Formula	System	Functional	Remark	Result
amorphous SiO2 with 4.1 OH per nm²	reaction O-H* + Hf(OiPr)4 → O-Hf(OiPr)3* + iPrOH (Hf(OiPr)4 = tetraisopropoxohafnium) at a full inhibitor layer of acetic acid (bound by AcOH + OH* → C2H3O2* + H2O; 3.4 per nm²), 1.45 nm² cell, gas at 10 Pa	transition-state theory on ωB97M-V//r²SCAN+rVV10	not checked against measurements; from a constrained structure, not a true saddle; one patch of a glass that a learned potential made; the slab has a lower form; the true top may be higher; with estimated vibrations	Arrhenius parameter Ea for the rate constant from the adsorbed state at 250 °C 0.94 eV; log10 of the surface reaction rate constant relative to the adsorbed state, k in s⁻¹, T = 250 °C 5.0; log kb (base 10, backward reaction, s⁻¹) at 250 °C 8.2; log10 of the reaction probability at 250 °C -1.0
amorphous Si3N4 surface with 4.3 NH2 nm⁻² and 4.3 NH nm⁻²	reaction N-H* + Ru(tmm)(CO)3 → N-Ru(CO)3(tmm·H)* (Ru(tmm)(CO)3 = tricarbonyl(trimethylenemethane)ruthenium) at a full inhibitor layer of dichlorodimethylsilane (bound by SiMe2Cl2 + H* → SiC2H6Cl* + HCl; 2.6 per nm²), 1.16 nm² cell, gas at 10 Pa	transition-state theory on optB88-vdW//r²SCAN+rVV10	not checked against measurements; from a constrained structure, not a true saddle; its edge-sharing tetrahedra may be unusually reactive; one patch of a glass that a learned potential made; the slab has a lower form; with estimated vibrations	Arrhenius parameter Ea for the rate constant from the adsorbed state at 250 °C 2.63 eV; log10 of the surface reaction rate constant relative to the adsorbed state, k in s⁻¹, T = 250 °C -12.2; log kb (base 10, backward reaction, s⁻¹) at 250 °C 12.3; log10(forward TOF / s⁻¹) at 250 °C, without the back reaction -19.6